When Mg18Zn8WO27 (magnesium zinc tungsten oxide) (R-3m) is calculated with r2SCAN, the formation energy is -2.4 eV/atom. When the intermetallic Ta3Ni4(110) surface (I4/mmm) (without spin polarization) is calculated with r2SCAN, the work function is 4.8 eV. We ran r2SCAN on C12TeF10 (P21) and found that its formation energy is -0.7 eV/atom. When thortveitite-type Sc2Ge2O7 (C2/m) is calculated with HSE06, the calculated least direct gap is 6.40 eV, the density is 4.21 g/cm³ and the energy above competing phases is -7 meV/atom. When TlSrCl3 (thallium strontium chloride) (Pnma) is calculated with r2SCAN, the formation energy is -2.2 eV/atom. When K at an interstitial site in chalcopyrite ZnGeSb2 (I-42d) is calculated with a hydrogen-like model (on r²SCAN's band mass) (remark: a hydrogen-like estimate), the defect's donor level, below the conduction-band bottom is 0.00 eV and the defect's deepest level, from the nearer band edge is 0.00 eV. When DyZnPO (R-3m) is calculated with HSE06 (remark: 4f moments left out), the net magnetic moment is 0.0 μB/atom. We ran r2SCAN on the cubic CdO2(100) surface (Pa-3) and found that its ionization energy is 4.8 eV. When the (100) surface of Zn3BeTe4 (P-43m) is calculated with r2SCAN, the surface energy is 0.5 J/m2. When intermetallic Fe2Pd5 (C2/c) is calculated with r2SCAN, the formation energy is -0.1 eV/atom. We ran r2SCAN on intermetallic Sc2Co2Al (Immm) and found that its density is 4.93 g/cm³, its energy above competing phases is 38 meV/atom, its cohesive energy is 4.58 eV/atom and its states at Fermi level is 0.57 per eV per atom. We ran LDA on InSb2Te4 (R-3m) (compare: mixture) and found that its volume in LDA is 29.86 Å³ per atom and its formation energy in LDA is -0.153 eV per atom. When Mn substituting for Si in beta-SiB3 is calculated with the study of a defect (r²SCAN, against HSE06's band edges), the defect's formation energy in mid-gap, under the growth that favours it is 2.70 eV. We ran r2SCAN on CaGdO2 (calcium gadolinium oxide) (R-3m) and found that its formation energy is -3.0 eV/atom. We ran r2SCAN on the (131) surface plane of ZrSi2 (zirconium silicide) (Cmcm) and found that its surface energy is 1.6 J/m2. When the (111) surface of SrF2 (Fm-3m) is measured, the surface energy is 0.356 J/m² (single crystal, (111) face, cleavage). When the cubic SrF2(111) surface (Fm-3m) is calculated with r2SCAN, the surface energy is 0.4 J/m2.